DFT results

Within r2SCAN+SOC, Sc2VO4(AsO4) (I-4m2) is found to have a magnitude of the valence-band spin splitting of 0.00 meV and a spin-splitting energy ΔE (CB) of 0.00 meV.

Within r2SCAN+SOC, γ-YPS is found to have a magnitude of the valence-band spin splitting of 0.00 meV, a valence-band spin-splitting coefficient α of 0.00 eV Å, a spin-splitting energy ΔE (CB) of 0.00 meV and a coefficient α of the linear-in-k spin splitting in the conduction band of 0.00 eV Å.

KAgPS3 (C2/m) was studied in r2SCAN+SOC, where its magnitude of the valence-band spin splitting equals 0.00 meV, its valence-band spin-splitting coefficient α equals 0.00 eV Å, its spin-splitting energy ΔE (CB) equals 0.00 meV and its coefficient α of the linear-in-k spin splitting in the conduction band equals 0.00 eV Å.

Within r2SCAN+SOC, PbCu2O2 (C2/c) is found to have a magnitude of the valence-band spin splitting of 0.00 meV, a valence-band spin-splitting coefficient α of 0.00 eV Å, a spin-splitting energy ΔE (CB) of 0.00 meV and a coefficient α of the linear-in-k spin splitting in the conduction band of 0.00 eV Å.

Bi(IO3)3 (P21/c) was studied in r2SCAN+SOC, where its magnitude of the valence-band spin splitting equals 0.00 meV, its valence-band spin-splitting coefficient α equals 0.00 eV Å, its spin-splitting energy ΔE (CB) equals 0.00 meV and its coefficient α of the linear-in-k spin splitting in the conduction band equals 0.00 eV Å.

Within r2SCAN+SOC, Cs2LiYBi2 (Ibam) is found to have a magnitude of the valence-band spin splitting of 0.00 meV, a valence-band spin-splitting coefficient α of 0.00 eV Å, a spin-splitting energy ΔE (CB) of 0.00 meV and a coefficient α of the linear-in-k spin splitting in the conduction band of 0.00 eV Å.

Within r2SCAN+SOC, BaPtF6 (barium hexafluoridoplatinate(IV)) (R-3) is found to have a magnitude of the valence-band spin splitting of 0.00 meV, a valence-band spin-splitting coefficient α of 0.00 eV Å, a spin-splitting energy ΔE (CB) of 0.00 meV and a coefficient α of the linear-in-k spin splitting in the conduction band of 0.00 eV Å.

Within r2SCAN+SOC, C16H10CdCl2N10S2 (P-1) is found to have a magnitude of the valence-band spin splitting of 0.00 meV, a valence-band spin-splitting coefficient α of 0.00 eV Å, a spin-splitting energy ΔE (CB) of 0.00 meV and a coefficient α of the linear-in-k spin splitting in the conduction band of 0.00 eV Å.

NaCaScCl6 (P-31c) was studied in r2SCAN+SOC, where its magnitude of the valence-band spin splitting equals 0.00 meV, its valence-band spin-splitting coefficient α equals 0.00 eV Å, its spin-splitting energy ΔE (CB) equals 0.00 meV and its coefficient α of the linear-in-k spin splitting in the conduction band equals 0.00 eV Å.

Within r2SCAN+SOC, C14H32Br6P2Se (P-1) is found to have a magnitude of the valence-band spin splitting of 0.00 meV, a valence-band spin-splitting coefficient α of 0.00 eV Å, a spin-splitting energy ΔE (CB) of 0.00 meV and a coefficient α of the linear-in-k spin splitting in the conduction band of 0.00 eV Å.

Within r2SCAN+SOC, Th3Sb4 (I-43d) is found to have a magnitude of the valence-band spin splitting of 0.00 meV and a spin-splitting energy ΔE (CB) of 2 meV.

C13H12O5 (P21) was studied in r2SCAN+SOC, where its magnitude of the valence-band spin splitting equals 0.00 meV and its spin-splitting energy ΔE (CB) equals 0.00 meV.

Within r2SCAN+SOC, Pb5Zr4TiO15 (Cm) is found to have a magnitude of the valence-band spin splitting of 17 meV, a valence-band spin-splitting coefficient α of 0.34 eV Å, a spin-splitting energy ΔE (CB) of 14 meV and a coefficient α of the linear-in-k spin splitting in the conduction band of 0.24 eV Å.

Ag6MgS4 (P42/nmc) was studied in r2SCAN+SOC, where its magnitude of the valence-band spin splitting equals 0.00 meV, its valence-band spin-splitting coefficient α equals 0.00 eV Å, its spin-splitting energy ΔE (CB) equals 0.00 meV and its coefficient α of the linear-in-k spin splitting in the conduction band equals 0.00 eV Å.

CsTe2O6 (R-3m) was studied in r2SCAN+SOC, where its magnitude of the valence-band spin splitting equals 0.00 meV, its valence-band spin-splitting coefficient α equals 0.00 eV Å, its spin-splitting energy ΔE (CB) equals 0.00 meV and its coefficient α of the linear-in-k spin splitting in the conduction band equals 0.00 eV Å.

La2CdPdO6 (P21/c) was studied in r2SCAN+SOC, where its magnitude of the valence-band spin splitting equals 0.00 meV, its valence-band spin-splitting coefficient α equals 0.00 eV Å, its spin-splitting energy ΔE (CB) equals 0.00 meV and its coefficient α of the linear-in-k spin splitting in the conduction band equals 0.00 eV Å.